Compound, Case, Method, Remark, Result
gaseous W(OMe)2⁻, "quartet, anion of: dimethoxotungsten", ωB97X-D3(BJ), the ion is at best metastable, Hirshfeld charge on the W atom -0.19 e; Hirshfeld charge on each methoxo ligand -0.41 e; Hirshfeld spin population on the W atom 2.84; Hirshfeld spin population on each methoxo ligand 0.08
C_N at the 180° (10-10) domain wall in wurtzite AlN, "the zigzag inversion boundary IDB*, charge -1, one defect per 93 Å² of wall, wall moving held flat", r2SCAN+rVV10, not checked against measurements, barrier for the same area of wall without the defect 3.109 eV